First-principles data

PBEsol on HSE06 geometries gives Sb on Y's site in cubic Y2O3 (Ia-3) (charge -3, spin 1/2, on the Y site with 6 O at a mean 2.28 Å, about C2 symmetry, nucleus: Y with 6 O at 2.18 to 2.37 Å, 3.29 Å from the atom with the most spin, mean of 2 alike) (remark: this charge is never the stable one) a spin-up minus spin-down electron count in the atom's Voronoi cell of 0.034 electrons.